Computed values

Within r²SCAN, a (10-10) slab of HfSnS2 (R-3m) (d_slab = 10.0 Å) is found to have an E_surf of 0.91 J/m².
The (010) surface of Pb5SSe2Te2 (I4mm) (9.3 Å film) was studied in LDA (remark: doubtful: it includes the strain energy of another functional's geometry), where its E_surf equals 0.30 J/m².